Calculated properties

Crystal  Symmetry  Case  Functional  Remark  Result
ScAl intermetallic  Pm-3m, No. 221  Al–vacancy pair on the Sc sublattice  PBEsol + transition-state theory with r2SCAN vibrations  the same calculation in r2SCAN missed its lab check on diffusion in compounds  lg D of the migrating defect, D in cm² s⁻¹, 300 °C -16.1
SiF2 adsorbate on dimerized Si0.5Ge0.5(100), 2×1 reconstruction, every dimer atom carrying exactly one H  -  molecular adsorbate, areal density 0.82 nm⁻²  HSE06-D3//r2SCAN+rVV10  not checked against measurements; one random arrangement of the alloy; at best metastable, as a reacted form is lower in r2SCAN+rVV10  energy of adsorption, negative when adsorption is favorable -0.48 eV
cubic BN  F-43m, #216  copper on the boron site, net charge -2 per defect, number density 1 x 10^20/cm^3, scattering by free charge carriers excluded  PBEsol (partly with r2SCAN force constants) + T-matrix and Boltzmann transport  the same calculation in r2SCAN missed its lab check on dopants that give free carriers; the defect's scattering is probably a little low; from a small supercell, whose images affect the defect strongly  thermal conductivity (lattice part, 200 K) 520 W/m-K; thermal conductivity (lattice part, 400 K) 297 W/m-K; thermal conductivity (lattice part, 600 K) 249 W/m-K
reaction MoCp(CO)* → Mo(CO)* + (Cp)* on Mo(110)  -  -  rev-vdW-DF2  this method puts whole depositions too far uphill; close to its periodic image, so may depend on the cell's size  reaction energy relative to isolated adsorbed species, without coadsorbate interactions 0.33 eV
gaseous Al(OMe)  -  name: methoxoaluminium  ωB97X-D3(BJ)  -  zero point energy (ZPE) 1.133 eV; harmonic wavenumber of the lowest-frequency vibration 104 cm^-1; highest harmonic vibrational frequency 3102 cm^-1
aqueous conversion of [In(HS)(H2O)5]²⁺ (octahedral, singlet) to [In(HS)(H2O)6]²⁺ (pentagonal bipyramidal, singlet)  -  balanced by liquid water; ligand, in any protonation state: sulfide  ωB97M-V/SMD//B3LYP-D4 with 12 explicit outer waters and a learned potential's vibrations  not checked against measurements; unsure by about 10 kJ/mol  standard Gibbs energy change at 25 °C 23.0 kJ mol⁻¹
hydroxyl-terminated cubic bixbyite In2O3(111) carrying 3.4 bridging OH groups per nm², after 0.6 OH groups per nm² were each replaced by one F  -  reaction OH(surface) + HF(g) → F(surface) + H2O(g), 1.78 nm^2 surface supercell  rev-vdW-DF2//r2SCAN+rVV10  not checked against measurements  coverage-averaged reaction energy, 0 → this coverage -0.38 eV
yttrium-doped wurtzite GaN (8.33% of cation sites)  -  (0001) film, +3% biaxial strain, one Ga44Y4N48 SQS  HSE06 on r2SCAN+rVV10 geometries  this method missed its lab check  calculated bandgap (counting any defect levels) 2.76 eV
bare Cu(111)  -  reaction AlMe2(OiPr) → C5H12AlO* + H* (by C-H scission; AlMe2(OiPr) = isopropoxodimethylaluminium) at a full inhibitor layer of acetic acid (bound by AcOH → C2H3O2* + ½ H2; 6.7 per nm²), less one molecule per cell,, 1.48 nm² cell, gas at 10 Pa  transition-state theory on optB88-vdW//r2SCAN+rVV10  not checked against measurements; the inhibitors move aside, over an unknown barrier; with estimated vibrations  log10[k(250 °C)/s⁻¹] for the adsorbed precursor state reacting -1.8
non-crystalline In-Zn oxide of metal composition In:Zn = 1:5  -  Zn atom (bonded to 3 O; to 4 O without the defect; 2.76 Å from the defect) at an O vacancy holding one H (charge +1; as H on metal; the missing O was bonded to 1 In and 3 Zn; nearest metals Zn at 1.9 Å, Zn at 2.0 Å, In at 2.4 Å, Zn at 2.8 Å and Zn at 3.1 Å)  DFT-r2SCAN  such values missed their lab check; a learned potential made the glass  ⁶⁷Zn quadrupole coupling constant (C_Q) 47.5 MHz; quadrupolar asymmetry 0.42
amorphous SiO2 with 4.1 OH per nm²  -  etch step (*O)2SiF2 + PF5(g) → (*O)SiF3 + *OPF4 (PF5 breaking the Si-O back bond; once the site has reacted with 1 HF), at the Si that starts bonded to F at 1.57, F at 1.58, O at 1.59 and O at 1.61 Å, whose 1.59 Å bond breaks, 1.45 nm² cell  r2SCAN+rVV10  one patch of a glass that a learned potential made; one site of one small amorphous model; the surface is metastable, as it has a lower form  shift in the cell's outward dipole moment in the adsorbed-product state, referenced to the surface before the step -0.14 e Å
F_O defect in a-In-Ga-Zn-O with a cation ratio of In:Ga:Zn = 2:3:1  -  fourfold oxygen site, bonds before substitution 1.88 and 2.02 Å to Ga, 2.12 Å to Zn and 2.22 Å to In, ε_F at the CBM, ½F2 and ½O2 as references  DFT-r2SCAN  a learned potential made the glass; not checked against measurements; one site in one model  formation energy in charge state +1 -0.71 eV